Formula & Symmetry & Case & Theory & Remark & Result \\
\hline
BaV2MoO8 & C2/m & - & BEEF-vdW & - & magnetic moment 0.17 μB/atom \\
Pd2Bi(10-10) & P-62m & 20.0 Å thin film & DFT (r2SCAN) & - & work function φ 4.39 eV \\
Ti4SnBiN2 & P-6m2 & Fe-for-Bi substitution (Fe_Bi), site fraction 1/4 & DFT (r2SCAN) & doubtful & substitution energy -0.11 eV \\
Ba8IrO2 & P-1 & - & r²SCAN+SOC & - & DOS near E_F (about ±0.4 eV) 0.843 states/eV per atom \\
LiSn3BiTe5(11-20) & R3m & 6.6 Å thin film & hybrid DFT (HSE06) & - & E_vac − E_VBM 4.93 eV \\
Ba3ZrTi2O9 & P-3m1 & neutral Ti vacancy (V_Ti), 30-atom host supercell & DFT (r2SCAN) & - & computed largest spacing between adjacent energy levels near the Fermi level 1.618 eV; computed energy gap between occupied and unoccupied states 0.000 eV \\
Ta3MoZn8 & P3m1 & neutral Zn vacancy (V_Zn) (site 3 of 4), pure-element reservoirs, 36-atom supercell & r²SCAN+SOC & doubtful: it includes the strain energy of another functional's geometry & formation energy 2.03 eV \\
KTlS & P21/m & (100) surface, 11.1 Å film & vdW-DF3-opt1 & - & E_vac − E_VBM 3.60 eV \\
MgCd2CuO4 & Cmmm & - & SevenNet-0 (machine-learned potential) & - & ΔE_f -1.24 eV per atom \\
G-phase MnAl12 & - & Sn-for-Al substitution (Sn_Al), site fraction 1/24 & DFT-PBEsol & - & DOS near E_F (about ±0.4 eV) 0.316 states/eV per atom \\
MoPt(110) & Pmma & 8.1 Å thin film & hybrid DFT (HSE06) & - & DOS near E_F (about ±0.2 eV) 0.590 states/eV per atom \\
CsGaSe2 & C2/c & neutral Ga vacancy (V_Ga), pure-element reservoirs, 32-atom supercell & PET-OMat-S (machine-learned potential) & - & formation energy 3.07 eV \\